DFT results

formula; space group; case; method; remark; result
BiSbSTe2; Imm2, No. 44; -; AM05; -; density of states within about 0.2 eV of the Fermi level 0.646 states/eV per atom
TaOsAgO6; P312, No. 149; +2% biaxial strain in the (0001) plane, other dimensions held; LDA; -; "density of states within about 0.2 eV of the Fermi level 0.623 states/eV per atom; spin polarisation near the Fermi level 4.94 %; largest spin moment on one atom 0.387 μB"
CaIrSn2; Cmcm, No. 63; +1.5% shear strain between [010] and [001]; r²SCAN; -; "density of states within about 0.2 eV of the Fermi level 0.349 states/eV per atom; energy relative to the unstrained cell 0.724 meV/atom; shear stress 0.687 GPa"
Ba3SrAu2O; C2/m, No. 12; +0.5% uniaxial strain along [010]; r²SCAN; -; "density of states within about 0.2 eV of the Fermi level 0.746 states/eV per atom; energy relative to the unstrained cell 0.015 meV/atom; uniaxial stress, positive in tension 0.157 GPa"
Pt2Ni; P-3m1, No. 164; -; SOGGA11; -; "density of states within about 0.2 eV of the Fermi level 1.651 states/eV per atom; mean Fermi velocity 3.228 10⁵ m/s; spin polarisation near the Fermi level -49.61 %; largest spin moment on one atom 0.889 μB"
Au5Zn3; P4/mmm; at 10 GPa; LDA; -; density of states within about 0.2 eV of the Fermi level 0.234 states/eV per atom
Pd2BiTe; P-6m2, No. 187; +2.4% uniaxial strain along [1-100]; BLYP; -; "density of states within about 0.2 eV of the Fermi level 0.515 states/eV per atom; mean Fermi velocity 5.745 10⁵ m/s"
CoNi3; P4/nmm, No. 129; -; GGA-PBEsol; -; "density of states within about 0.2 eV of the Fermi level 1.383 states/eV per atom; spin polarisation near the Fermi level -76.28 %; shear modulus (Hill average) 112.0 GPa; Young's modulus (Hill average) 290.0 GPa; elastic constant C11 422.6 GPa; elastic constant C12 91.53 GPa"
Ti2Cu3Ga; Cmmm, No. 65; -; GGA-PBEsol; -; "density of states within about 0.2 eV of the Fermi level 1.026 states/eV per atom; spin polarisation near the Fermi level 14.72 %; shear modulus (Hill average) 39.88 GPa; Young's modulus (Hill average) 109.0 GPa; largest spin moment on one atom 0.600 μB; Poisson's ratio (Hill average) 0.366"
Mn6Si3Ge; R3m, No. 160; at 12 GPa; GGA-PBEsol; -; "density of states within about 0.2 eV of the Fermi level 0.952 states/eV per atom; spin polarisation near the Fermi level 55.84 %; largest spin moment on one atom 0.941 μB"
barium digermanide; P6/mmm, No. 191; -; r²SCAN; -; "density of states within about 0.2 eV of the Fermi level 0.494 states/eV per atom; mean Fermi velocity 5.404 10⁵ m/s; energy relative to the I41/amd structure 45.42 meV/atom"
Pt2AgCu2In; P3m1, No. 156; -; r²SCAN; -; density of states within about 0.2 eV of the Fermi level 0.325 states/eV per atom
NiVO3; R-3, No. 148; -; GGA-PBEsol; -; "density of states within about 0.2 eV of the Fermi level 0.352 states/eV per atom; spin polarisation near the Fermi level -99.92 %; largest spin moment on one atom 1.184 μB"
Ta5AgIn4; P4/mmm; at 8 GPa; r²SCAN; -; density of states within about 0.2 eV of the Fermi level 0.505 states/eV per atom
TiSiGe; Amm2; +1.5% biaxial strain in the (010) plane; r²SCAN; -; "density of states within about 0.2 eV of the Fermi level 0.252 states/eV per atom; energy relative to the unstrained cell 5.190 meV/atom; mean in-plane stress, positive in tension 3.643 GPa"
TaV2; Cmmm, No. 65; -; SOGGA; -; density of states within about 0.2 eV of the Fermi level 1.590 states/eV per atom
MgCo2; Fd-3m, No. 227; spins up-up-down-down; EV93; -; "density of states within about 0.2 eV of the Fermi level 1.552 states/eV per atom; largest spin moment on one atom 0.691 μB"
TaNb3As2Bi2; Cm, No. 8; -; GGA-PBEsol; -; density of states within about 0.2 eV of the Fermi level 0.285 states/eV per atom
CoPt7; I4/mmm, No. 139; +1.6% biaxial strain in the (001) plane, other dimensions held; r²SCAN; -; "density of states within about 0.2 eV of the Fermi level 1.033 states/eV per atom; spin polarisation near the Fermi level -7.66 %; largest spin moment on one atom 2.284 μB"
Zr3Sb4; I4/mmm, No. 139; -; LAK; -; density of states within about 0.2 eV of the Fermi level 0.442 states/eV per atom
Zr3Fe2Cu; Cmmm; -; BEEF-vdW; -; density of states within about 0.2 eV of the Fermi level 0.693 states/eV per atom
TaIr; Pnma, No. 62; -; LDA; -; density of states within about 0.2 eV of the Fermi level 0.470 states/eV per atom
Ir3Ni; R-3m, No. 166; -; LDA; -; "density of states within about 0.2 eV of the Fermi level 1.269 states/eV per atom; mean Fermi velocity 4.094 10⁵ m/s; largest spin moment on one atom 0.000 μB"
InPbSb; P6_3mc, No. 186; +3% biaxial strain in the (0001) plane, other dimensions held; GGA-PBEsol; doubtful; density of states within about 0.2 eV of the Fermi level 0.427 states/eV per atom